First-principles data

r2SCAN meta-GGA predicts that an In atom (bonded to 5 O at 2.07 to 2.21 Å) in In₂O₃ (amorphous) (no defects, quench #1) (remark: such values missed their lab check, which had only other elements; a learned potential made the glass) has a ¹¹⁵In C_Q of 147 MHz and a η (EFG) of 0.19.

optB88-vdW//r²SCAN+rVV10 gives methoxo(methyl)bis(methylcyclopentadienyl)hafnium adsorbed on a full inhibitor layer of aniline (bound by aniline → C6H6N* + ½ H2; 1.9 per nm²) on clean (0001) facet of Ru (1.57 nm² of surface per supercell) (remark: not checked against measurements) a molecular adsorption energy, E(surface + molecule) − E(surface) − E(molecule) of -1.20 eV.

ωB97M-V/SMD//B3LYP-D4 with no outer waters predicts that [TaO(C₂H₄NO₂)₂(OH)(H₂O)] in water (distorted pentagonal bipyramidal, singlet, ligand bound by 2 amine N and 2 carboxyl O; ligand, in any protonation state: glycinate) has an IAO partial charge of Ta of 1.84 e, a mean intrinsic atomic orbital charge per glycinate ligand of -0.37 e, an IAO charge on the oxo ligand of -0.76 e, a hydroxide ligand IAO charge of -0.48 e, an OH2 ligand group charge from intrinsic atomic orbital analysis of 0.15 e and an IAO charge on the most positive H of 0.440 e.

r2SCAN meta-GGA predicts that the (221) twin grain boundary in monoclinic HfO₂ (remark: not checked against measurements) has a separation work of 1.79 J/m2.

r²SCAN+rVV10 predicts that initially bare Ge(100), with buckled dimers (p(2×2)), after adsorbing 0.8 HF per nm² (1.28 nm² cell) (remark: from a provisional projection) has an ICOHP_avg,before of retained Ge–Ge back bonds for surface Ge that ends up bonded to 1 added F of -4.59 eV and a mean ICOHP of remaining germanium–germanium back bonds after the modification at surface Ge attached to 1 added F of -5.07 eV.

PBEsol ΔSCF on HSE06 geometries predicts that a Si atom (bonded to 1 H at 1.48 Å and 3 N at 1.65 to 1.78 Å; bonded to the added H; 2.1 Å into the amorphous Si3N4 from the interface at the metal face (0001) of Al0.25Ga0.75N) at interstitial H (charge -1; 0.9 Å into the amorphous Si3N4 from the interface at the metal face (0001) of Al0.25Ga0.75N) in a stack of Si₃N₄/Al₀.₂₅Ga₀.₇₅N stack with interfaces on the polar Al₀.₂₅Ga₀.₇₅N faces (remark: atoms' shifts narrowly missed their lab check; one small model of the interface; a bond of the stack has broken; the frozen core made Si's shifts 12% too large in test molecules) has a Si 2p binding energy shift relative to the average inside the defect-free amorphous Si₃N₄ of -1.08 eV, an initial-state (IS) core-level shift ΔEIS of Si 2p, with the mean binding energy inside the defect-free amorphous Si₃N₄ taken as zero of -1.01 eV and a final-state term in ΔEB(Si 2p), taking the interior mean of the defect-free amorphous Si₃N₄ as zero of -0.07 eV.

ωB97X-D3(BJ) gives the bimolecular gas-phase abstraction step H + VCl₄ → VCl₃ + HCl an entropy of activation at 298 K and 1 bar relative to the separated reactants on the triplet path of -82.2 J/(mol K) and a ZPE term in the triplet-channel enthalpy barrier referenced to infinitely separated reactants of 2.5 kJ mol⁻¹.

r²SCAN ΔSCF on r²SCAN+rVV10 geometries gives an O atom (bonded to S, and to Si of the surface) of intact adsorbed MeSO3H on dried a-SiO₂ slab with a free OH coverage of 1.4 nm⁻² and strained Si exposed at the surface (adsorption density 0.69 nm⁻²) (remark: not checked against measurements; one small patch, and a learned potential made the glass; the surface is metastable, as it has a lower form; at best metastable, as a reacted form is lower) an O 1s core-level shift vs. S-bonded O in gaseous MeSO3H of 1.33 eV, an initial-state part of the O 1s shift (relative to O bonded to S in gaseous MeSO3H) of 2.36 eV and a final-state (screening) part of the O 1s shift (relative to O bonded to S in gaseous MeSO3H) of -1.03 eV.